First-principles data

crystal	space group	case	theory	calculated band gap E_g [eV]
MoTa4Zr	No. 38	-	TM	0.00
MoReSe4	-	sheet, -0.5% uniaxial strain along a shortest lattice vector	r²SCAN+SOC	0.00
Pd2TiZrSi4	No. 6	-	r²SCAN	0.00
Bi2Sb4SeTe8	No. 8	biaxial ε_∥ = +2.4%, (001) plane	evGW0@r²SCAN	0.37